Computed values

crystal; symmetry; system; functional; remark; result
hydroxylated monoclinic ZrO₂ (1̄11) surface with a bridging OH density of 4.5 nm⁻²; -; bis(cyclopentadienyl)dihydridomolybdenum adsorbed, in-plane cell area 1.33 nm²; transition-state theory on HSE06-D3(BJ)//r²SCAN+rVV10; "not checked against measurements; includes a rearrangement of the surface"; "Arrhenius activation energy of molecular desorption (250 °C) 1.10 eV; log10 of the rate constant of molecular desorption in s⁻¹ (150 °C) 4.1; log10 of the rate constant of molecular desorption in s⁻¹ (250 °C) 6.7; log10 of the rate constant of molecular desorption in s⁻¹ (350 °C) 8.4; log10 of the rate constant of molecular desorption in s⁻¹ (450 °C) 9.6"
methylated amorphous SiO2 (a model of SiOCH), with 2.8 Si-CH3 and 1.4 OH per nm²; -; "reaction O-H* + Ru(EtCp)2 → O-Ru(EtCp)* + EtCpH (Ru(EtCp)2 = bis(ethylcyclopentadienyl)ruthenium) at a full inhibitor layer of (dimethylamino)dimethyl(3,3,3-trifluoropropyl)silane (bound by SiMe2(C2H4CF3)(NMe2) + H* → SiC5H10F3* + C2H7N; 0.7 per nm²), 1.45 nm² cell"; optB88-vdW//r²SCAN+rVV10; "not checked against measurements; includes a rearrangement of the surface; one patch of a glass that a learned potential made; the slab may have a lower form"; "reaction energy (from the separated reactants to the adsorbed products) 0.58 eV; reaction energy (from the separated reactants to the separated products) 2.13 eV"
strontium-doped Hf₀.₅Zr₀.₅O₂, monoclinic P21/c polymorph, 6.25% cation-site substitution, 3.12% of O sites vacant as compensation; -; on a (111) polar-phase template at +2% epitaxial strain, in its own energetically favored orientation, one Hf₁₅Zr₁₅Sr₂O₆₂ quasirandom configuration; DFT (LDA); not checked against measurements; "shortest edge of the pseudocubic cell 4.929 Å; middle edge of the pseudocubic cell 5.096 Å; longest edge of the pseudocubic cell 5.294 Å"
adsorbed MoCl₅ on Mo(321); -; -; r²SCAN+rVV10//rev-vdW-DF2; "the same calculation in rev-vdW-DF2 missed its lab check; some starts fell apart, so it may be short-lived"; "adsorption energy (negative if bound) -7.63 eV; formation energy (against Mo(s), HCl(g) and H2(g)) -8.40 eV"
AlSb; F-43m; As on Sb's site, neutral, 1e20 defects/cm³; HSE06 (partly with r²SCAN force constants) + T-matrix and Boltzmann transport; the same calculation in r2SCAN missed its lab check; "lattice thermal conductivity at 300 K (with only the defect's mass change) 46.3 W/(m K); lattice thermal conductivity at 300 K (with only the defect's force-constant change) 56.8 W/(m K)"
amorphous mixed oxide of indium, gallium and zinc in the atomic proportions 1:3:2; -; O atom (bonded to 1 In, 2 Ga and 1 Zn at 1.85 to 2.43 Å), melt-quench model no. 2, without defects; LAK on r²SCAN geometries; "such values missed their lab check; a learned potential made the glass"; quadrupole coupling C_Q of ¹⁷O 2.93 MHz
polar orthorhombic (Pca21) HfO2 with Ti on 6.25% of the cation sites; -; stress-free, one quasi-random Hf30Ti2O64 cell, uniform polarization reversal with oxygen crossing the cation planes, through Pbcm; r²SCAN+rVV10; not checked against measurements; "switching barrier 152.5 meV per formula unit; energy of the reversed state relative to the start, with the dopants left in place 0.1 meV per formula unit; spontaneous polarization (half the charge switched along c) 68.7 μC/cm²"
amorphous Si₂₈B₆P₄O₇₅ (BPSG, 3 B : 2 P : 14 Si); -; one Ne atom, most favorable site in one cell, center to nearest glass atom 2.92 Å before insertion, shortest contact after insertion 2.93 Å for Ne–O; PBE0-D3(BJ) on r²SCAN+rVV10 geometries; "not checked against measurements; the glass is a bond-switching model"; solution energy (from the free gas, negative if bound) -0.08 eV
gaseous RhOI⁺; -; quartet, cation of: iodooxorhodium; ωB97X-D3(BJ); a ground state's spin is unsure; "harmonic wavenumber (mode 1 of 3 in ascending order) 161 cm-1; harmonic wavenumber (mode 2 of 3 in ascending order) 220 cm-1; harmonic wavenumber (mode 3 of 3 in ascending order) 993 cm-1"
F₂ on Ir(111) with one fcc-hollow O per four surface Ir atoms in a (2×2) arrangement; -; coverage 0.98 per nm², reacted: split into 2 × F (on Ir), 1 F-F bond opened; RPBE; not checked against measurements; reactive adsorption energy from the gas (negative if exothermic) -4.57 eV
amorphous In-Ga-Zn oxide (In:Ga:Zn = 5:1:6); -; O atom (bonded to 4 In at 2.06 to 2.29 Å), defect-free, quenched sample 1; LAK on r²SCAN geometries; "such values missed their lab check; a learned potential made the glass"; quadrupole coupling C_Q of ¹⁷O 2.38 MHz
product complex of the gas-phase protolysis Ir(EtCp)(cod) + N2H4 → Ir(NH2NH)(cod) + EtCpH; -; "singlet; EtCpH: 1-ethylcyclopentadiene, cod: 1,5-cyclooctadiene"; r²SCAN-D4//ωB97X-D3(BJ); not checked against measurements; enthalpy at 298 K relative to the separated reactants 36.4 kJ/mol
bare α-Al₂O₃ (0001) substrate; -; C atom (bonded to 2 H, C and S) of intact adsorbed EtSH, adsorbed at a surface density of 0.73 × 10¹⁴ per cm²; r²SCAN+rVV10; -; "bond length C-H 1.09 Å; bond length C-C 1.52 Å; bond length C-S 1.84 Å; height above the adsorbate-free surface's top heavy atom 2.8 Å"
bixbyite indium(III) oxide; Ia3̄, No. 206; cobalt interstitial defect; DFT-r2SCAN; -; "distance from the Co atom to its nearest neighbour, O (charge +4) 1.92 Å; distance from the Co atom to its nearest neighbour, O (charge +3) 1.98 Å; distance from the Co atom to its nearest neighbour, O (charge +2) 2.12 Å; distance from the Co atom to its nearest neighbour, O (charge +1) 2.12 Å"
cubic InCu₄Ca; F4̄3m, No. 216; -; DFT-r2SCAN; not checked against measurements; "share of the projected density of states at the Fermi level (Ca s orbitals) 2 %; share of the projected density of states at the Fermi level (Ca p orbitals) 1 %; share of the projected density of states at the Fermi level (Ca d orbitals) 5 %; share of the projected density of states at the Fermi level (Cu s orbitals) 14 %; share of the projected density of states at the Fermi level (Cu p orbitals) 14 %; share of the projected density of states at the Fermi level (Cu d orbitals) 21 %"
fluorinated monoclinic HfO2(-111), with 18.3 F per nm²; -; "ligand transfer F* + AlCl(CH3)2 → CH3* + AlFCl(CH3), which hands CH3 to a top Hf atom (originally bonded to 5 F and 3 O; already with 1 CH3 in place of as many F), 1.31 nm² cell"; r²SCAN+rVV10; "a surface atom is also pulled from its site; the product has a lower form; the starting surface has a lower form; the surface is metastable, as it has a lower form"; zero-point correction to the reaction energy (from the separated reactants to the separated products) -0.02 eV
orthorhombic disilicon dinitride oxide; Cmc2₁, No. 36; copper atom occupying a silicon lattice site, charge -2, spin 1/2, about C1 symmetry, nucleus: N with 2 Si at 1.64 Å and 1 Cu at 2.02 Å, 2.02 Å from the atom with the most spin; DFT-HSE06; -; "isotropic ¹⁴N hyperfine coupling a 5.86 MHz; axial ¹⁴N hyperfine coupling b (A∥ = a + 2b) 1.54 MHz; quadrupole coupling eQVzz/h of ¹⁴N -1.33 MHz; field-gradient asymmetry η 0.64; net spin on the atom (in its Voronoi cell) 0.021 electrons; net s spin on the atom (in its PAW sphere) 0.002 electrons"
(109)[010] symmetric tilt grain boundary in C11b WSi₂; -; -; PBEsol + SOC + Landauer transport; "the same calculation in r2SCAN missed its lab check on pure metals' clean boundaries; sensitive to the cell, as the crystal has few channels"; "specific resistance 6.80 fΩ m²; mean electron reflection probability 51.8 %; Landauer conductance per area 0.07616 ×10¹⁵ S/m²"
amorphous mixed oxide of indium, gallium and zinc in the atomic proportions 5:1:3; -; "O atom (bonded to 4 In; 2.63 Å from the defect) at interstitial H (charge -1; as H on metal; nearest metals In at 1.8 Å, In at 2.3 Å, In at 2.4 Å, Zn at 2.7 Å and In at 3.4 Å)"; LAK on r²SCAN geometries; "such values missed their lab check; a learned potential made the glass; usually not the lowest form at this charge; includes a lasting rearrangement of the glass"; quadrupole coupling C_Q of ¹⁷O -1.18 MHz
tetragonal Au₂SrGe₂; I4/mmm, No. 139; at the r2SCAN equilibrium geometry; HSE06 + Boltzmann transport with a constant mean free path; not checked against measurements; "transverse orbital magnetoresistance Δρ/ρ (averaged over three axes, with field times mean free path at 100 T nm) 0.95 %; transverse orbital magnetoresistance Δρ/ρ (averaged over three axes, with field times mean free path at 1000 T nm) 24 %; longitudinal orbital magnetoresistance Δρ/ρ (averaged over three axes, with field times mean free path at 100 T nm) 0.22 %; longitudinal orbital magnetoresistance Δρ/ρ (averaged over three axes, with field times mean free path at 1000 T nm) 7.5 %"
Ga vacancy with added 3 H near the interface of amorphous SiO2 on amorphous InGaZnO4 (model 2); -; 2.4 angstroms inside the InGaZnO₄ (amorphous) from interface 1; DFT-r2SCAN; "one site in one model; shallow levels aren't counted; includes a wider rearrangement of the stack"; "stable charge with the Fermi level at the VBM of amorphous InGaZnO4 4 e; stable charge with the Fermi level at the CBM of amorphous InGaZnO4 0.00 e"
rhodium adatom on copper (100); -; -; r²SCAN+rVV10; this method missed its lab check on barriers; "hopping diffusion barrier in the easiest direction 0.894 eV; barrier for exchange with a surface atom 0.804 eV"
bare Ru(0001); -; "surface Ru atom (bonded to H and 9 Ru, and to Si of the adsorbate; 0.1 Å above the adsorbate-free surface's top heavy atom; one of 3 alike) beside reacted SiH4 (split into SiH (on Ru) and 3 × H (on Ru)), coverage 0.99 per nm²"; RPBE ΔSCF on r²SCAN+rVV10 geometries; "its lab check passed, but had no case like this; other products may be lower"; "core-level Ru 3d5/2 binding energy (from the Fermi level, calibrated to one measured line) 279.65 eV; core-level Ru 3d5/2 binding-energy shift (relative to the substrate's own line) -0.35 eV"
gas-phase reaction NiCp2 + NH3 → NiCp(NH2) + CpH; -; -; PBE0-D3(BJ); not checked against measurements; "reaction enthalpy at 298 K 121.0 kJ/mol; reaction entropy at 298 K and 1 bar 52 J/(mol K)"